Compound & Space group & Case & lab value & Method & Remark & Result \\
\hline
CrN$_3$Nb$_2$ & P$\bar{6}$m2 & - & - & DFT-PBEsol & - & density 7.978 g/cm³; mean distance to the nearest neighbour 2.122 Å; lattice constant a 2.914 Å; lattice constant c 15.84 Å; mean distance from the Cr site to its 6 nearest neighbours 2.075 Å \\
MoNbSe$_3$Te & P3m1 & - & - & rVV10 & - & density 6.521 g/cm³; mean distance to the nearest neighbour 2.644 Å; lattice constant a 3.488 Å; lattice constant c 13.38 Å; mean distance from the Mo site to its 6 nearest neighbours 2.603 Å \\
O$_6$Os$_2$Rb & Fd$\bar{3}$m & +1.5% uniaxial strain parallel to [001] & - & DFT-PBEsol & - & density 7.100 g/cm³; mean distance to the nearest neighbour 2.049 Å; shortest distance from Os to its first shell of neighbours 1.907 Å; longest distance from Os to its first shell of neighbours 1.919 Å; mean transverse strain -0.422 % \\
C$_2$PTa & P3m1 & - & - & DFT-PBE & - & density 6.724 g/cm³; mean distance to the nearest neighbour 1.959 Å; lattice constant a 3.160 Å; lattice constant c 13.47 Å; mean distance from the P site to its first shell of neighbours 1.937 Å \\
TaRuO4 & Cmmm & - & - & DFT (LDA) & - & density 8.921 g/cm³; mean distance to the nearest neighbour 1.974 Å; lattice constant a 6.413 Å; lattice constant b 6.517 Å; lattice constant c 3.082 Å; mean distance from the Ta site to its 6 nearest neighbours 1.980 Å \\
Ga3Al2N2Sb3 & Imm2 & - & - & DFT-PBEsol & - & density 5.435 g/cm³; mean distance to the nearest neighbour 2.160 Å; lattice constant a 3.794 Å; lattice constant b 19.23 Å; lattice constant c 5.498 Å; mean distance from the N site to its 4 nearest neighbours 2.026 Å \\
LiPd2Sn2 & P4/nmm & - & - & DFT-PBEsol & - & density 7.204 g/cm³; mean distance to the nearest neighbour 2.731 Å; lattice constant a 4.315 Å; lattice constant c 11.32 Å; mean distance from the Li site to its 16 nearest neighbours 3.439 Å \\
SnMo2Te6 & P-3m1 & - & - & rev-vdW-DF2 & - & density 7.337 g/cm³; mean distance to the nearest neighbour 2.853 Å; lattice constant a 3.642 Å; lattice constant c 21.20 Å; mean distance from the Mo site to its 6 nearest neighbours 2.760 Å \\
Cd$_3$HgS$_4$ & Pm & - & - & DFT-PBE & - & density 5.249 g/cm³; mean distance to the nearest neighbour 2.572 Å; lattice constant a 6.860 Å; lattice constant b 4.214 Å; lattice constant c 7.289 Å; β of the conventional cell 90.00 ° \\
InSSb$_3$Se$_3$Te$_2$ & Cm & - & - & PBE+D3(BJ) & - & density 5.926 g/cm³; mean distance to the nearest neighbour 2.693 Å; lattice constant a 14.57 Å; lattice constant b 3.986 Å; lattice constant c 9.800 Å; β of the conventional cell 98.73 ° \\
vanadium monocarbide (VC) & P6$_3$/mmc & starting prototype: wurtzite & VC (cubic, Fm-3m): density = 5.649 g/cm³ & DFT (LDA) & - & density 5.199 g/cm³; mean distance to the nearest neighbour 1.963 Å; lattice constant a 3.400 Å; lattice constant c 4.016 Å; shortest distance from V to another atom 1.963 Å \\
Mn$_6$N$_2$OsPt & P4/mmm & - & - & DFT-PBE & doubtful & density 10.61 g/cm³; mean distance to the nearest neighbour 2.090 Å; lattice constant a 3.869 Å; lattice constant c 7.768 Å; mean distance from the Os site to its 12 nearest neighbours 2.663 Å \\